Rh3Zn (R-3m) by r²SCAN+SOC → near-Fermi-level density of states (DOS, window half-width ≈ 0.4 eV) 1.079 states/eV per atom
CuMg₇Si₄ (Pm), two solute atoms far from each other by PBEsol → near-Fermi-level density of states (DOS, window half-width ≈ 0.4 eV) 0.281 states/eV per atom
In₅CuPd₆ (C2/m) by r²SCAN → near-Fermi-level density of states (DOS, window half-width ≈ 0.4 eV) 0.358 states/eV per atom
Ba3Cu4P4 (P-3m1), As substituting for P (3-fold site), 1 in 12 by r²SCAN → near-Fermi-level density of states (DOS, window half-width ≈ 0.4 eV) 0.406 states/eV per atom
W₅Ta₂ (C2/m) by HSE06 → near-Fermi-level density of states (DOS, window half-width ≈ 0.4 eV) 0.356 states/eV per atom
Mg3Pd2Ag3 (P-62m) by r²SCAN → near-Fermi-level density of states (DOS, window half-width ≈ 0.4 eV) 0.313 states/eV per atom
Sb₅Se₈ (F-43m), tellurium-on-selenium substitution (3-fold site), 1 out of 32 by r²SCAN+SOC (remark: doubtful: the cells may differ in a second way, such as a distortion that only some of them made, so their differences needn't come from the stated change) → near-Fermi-level density of states (DOS, window half-width ≈ 0.4 eV) 0.205 states/eV per atom
CoIrRu (I4mm), indium-on-ruthenium substitution, 1 out of 9 by r²SCAN → near-Fermi-level density of states (DOS, window half-width ≈ 0.4 eV) 1.074 states/eV per atom, spin polarisation near the Fermi level -15.08 %, largest local spin magnetic moment μ_spin 1.883 μB
Rh₆SrGeAs₃ (P-6m2), phosphorus-on-arsenic substitution, 1 out of 9 by v2-sregTM → near-Fermi-level density of states (DOS, window half-width ≈ 0.4 eV) 0.468 states/eV per atom
VNbTi (P4/nmm), neutral oxygen in an interstitial position, 24-atom host supercell by PBEsol → near-Fermi-level density of states (DOS, window half-width ≈ 0.4 eV) 1.333 states/eV per atom
Sn₃TiSr (P6₃/mmc), vanadium-on-titanium substitution, 1 out of 6 by PBEsol → near-Fermi-level density of states (DOS, window half-width ≈ 0.4 eV) 0.590 states/eV per atom
Zn₈Ca₃Sr (Cm) by BEEF-vdW → near-Fermi-level density of states (DOS, window half-width ≈ 0.4 eV) 0.554 states/eV per atom
Rh₃Ir₅ (P4/mmm), silver-on-rhodium substitution (site 2 of 2), 16.7% Ag-doped by MN15-L → near-Fermi-level density of states (DOS, window half-width ≈ 0.4 eV) 1.087 states/eV per atom
FeAl6Ge2 (P31m), As substituting for Ge, 1 in 12 by HISS (remark: doubtful: the cells may differ in a second way, such as a distortion that only some of them made, so their differences needn't come from the stated change) → near-Fermi-level density of states (DOS, window half-width ≈ 0.4 eV) 0.185 states/eV per atom
Ca3Zn8In3 (C2/m) by LDA → near-Fermi-level density of states (DOS, window half-width ≈ 0.4 eV) 0.389 states/eV per atom
InB4N4P (R3m) by r²SCAN → near-Fermi-level density of states (DOS, window half-width ≈ 0.4 eV) 0.124 states/eV per atom